Calculated properties

Within r2SCAN+rVV10, the tin ruthenium selenide Sn₂RuSe₆ (space group P3m1) is found to have a calculated band gap of 0.3 eV.

HfN₆Si₂Ta₂ (space group R-3m) was studied in DFT (r2SCAN), where its calculated band gap equals 0.3 eV.

the strontium rhenium oxide Sr₂ReO₄ (space group P4/n) was studied in hybrid DFT (HSE06), where its calculated band gap equals 2.0 eV.

Within r2SCAN+U, the bismuth manganese oxide Bi₂Mn₃O₉ (space group I23) is found to have a calculated band gap of 1.6 eV.

the cobalt hafnium niobium nitride Co₂Hf₂NbN₅ (space group Cmc2₁) was studied in DFT (r2SCAN), where its calculated band gap equals 0.8 eV.

the Cs-Au-In-Sn compound Cs₄AuInSn₃ (space group Cc) was studied in hybrid DFT (HSE06), where its calculated band gap equals 0.9 eV.

Within hybrid DFT (HSE06), Ba3Sc2Ir2O12 (space group Pn-3m) is found to have a calculated band gap of 1.2 eV.

the Co-Rh-Ga compound Co₃Rh₈Ga₅ (space group Pm-3m) was studied in DFT (r2SCAN), where its calculated band gap equals 0.0 eV.